Calculated properties

DSH gives Mg3MoN4 (space group Pmn21) a calculated bandgap of 5.1 eV.

HSE06 gives In2Al5As4P3 (space group R3m) (external pressure of 1 GPa) an atomic volume of 23 Å³ per atom.

SevenNet-0+D3(BJ) (machine-learned potential) gives ordered Ga0.375Al0.625N (space group Pm) (Pm configuration, 50% heteroatomic pairs) an atomic volume of 11 Å³ per atom.

BLYP gives Rb3ReH6 (space group Fm-3m) an atomic volume of 19 Å³ per atom.